DFT results

orthorhombic AuLa6Ni2 in Immm
functional: DFT (r2SCAN)
volume: 28.6 Å³/atom

monoclinic B2Cl8Sr in C2/c
functional: r2SCAN+rVV10
volume: 24.4 Å³/atom

trigonal Br6PdPt in P-31m
functional: r2SCAN+rVV10
volume: 28.3 Å³/atom

orthorhombic Ga2LaRh in Cmcm
functional: DFT (r2SCAN)
volume: 20.1 Å³/atom